ordered Ta0.5Nb0.5S2 (P-6m2, no. 187) was studied in rev-vdW-DF2, where its near-Fermi-level density of states (DOS, window half-width ≈ 0.2 eV) equals 0.854 states/eV per atom. Ti4Fe5Ga (P4/mmm, no. 123) was studied in DFT-PBEsol, where its near-Fermi-level density of states (DOS, window half-width ≈ 0.2 eV) equals 0.404 states/eV per atom. LuScSi (I4/mmm) was studied in PBEsol+SOC, where its near-Fermi-level density of states (DOS, window half-width ≈ 0.2 eV) equals 1.212 states/eV per atom. SrAl6 (P4/mmm, no. 123) was studied in AM05, where its near-Fermi-level density of states (DOS, window half-width ≈ 0.2 eV) equals 0.335 states/eV per atom. Within r²SCAN+D3(BJ), 3R-TaS2 (R3m) is found to have a near-Fermi-level density of states (DOS, window half-width ≈ 0.2 eV) of 0.747 states/eV per atom and a mean magnitude of the group velocity on the Fermi surface of 2.695 10⁵ m/s. RhCo3Ag3Cu (P-4m2) (-1.5% biaxial strain in the (110) plane) was studied in DFT-r2SCAN, where its near-Fermi-level density of states (DOS, window half-width ≈ 0.2 eV) equals 0.773 states/eV per atom, its near-E_F spin polarization equals -66.86 % and its max. atomic spin moment m_s equals 2.058 μ_B. Within PBEsol+SOC, Mn6PtPd (Fm-3m, no. 225) is found to have a near-Fermi-level density of states (DOS, window half-width ≈ 0.2 eV) of 1.292 states/eV per atom, a max. atomic spin moment m_s of 0.474 μ_B and a magnitude of the largest atomic orbital magnetic moment of 0.017 μ_B. Within DFT-r2SCAN, Fe2PtMnNi4 (P4/mmm) is found to have a near-Fermi-level density of states (DOS, window half-width ≈ 0.2 eV) of 0.593 states/eV per atom, a near-E_F spin polarization of -53.68 %, a max. atomic spin moment m_s of 3.604 μ_B and an orbital moment m_orb of the most strongly magnetic element of 0.011 μ_B. Within SOGGA11, Zr4Ti2VBi (Amm2) is found to have a near-Fermi-level density of states (DOS, window half-width ≈ 0.2 eV) of 1.293 states/eV per atom. FeZn2Al6 (P-62m, no. 189) was studied in DFT-PBEsol, where its near-Fermi-level density of states (DOS, window half-width ≈ 0.2 eV) equals 0.421 states/eV per atom. tantalum disilicide (TaSi2) (C2/m, no. 12) (in the TaAs2 lattice) was studied in revTPSS, where its near-Fermi-level density of states (DOS, window half-width ≈ 0.2 eV) equals 0.506 states/eV per atom. Within OFR2, LaFeCN (P4/nmm) is found to have a near-Fermi-level density of states (DOS, window half-width ≈ 0.2 eV) of 0.391 states/eV per atom.